Simulation summary

Q: What does HSE06 hybrid DFT give for the lithium chromium molybdenum oxide Li4Cr3MoO8 in C2?
A: The D_calc is 4.73 g/cc and the energy relative to competing phases is 28 meV/atom.

Task: estimate the r2SCAN meta-GGA result for the yttrium uranium selenide YUSe5 in Pmmn (remark: the magnetic order is undecided).
Answer: net magnetization 0.27 μB per atom

Q: What does r2SCAN+U+rVV10 give for Rb2CrCl4 in Cmce (remark: the magnetic order is undecided)?
A: The largest site-resolved magnetic moment is 3.46 μ_B, the μ_0M_s is 0.23 T and the ferromagnetic stabilization energy relative to the lowest competing magnetic order is 0.0 meV per magnetic atom.
Experiment gives Rb2CrCl4 (K2NiF4 type, I4/mmm) an ordered moment of 3.8 μB (for Cr, 4.3 K, neutron scattering). Experiment gives Rb2CrCl4 (phase not stated) a saturation magnetisation of 0.227 T.

Q: What does r2SCAN+rVV10 give for Cs4Si5P4S6 in I-4?
A: The ΔHf is -0.82 eV atom⁻¹.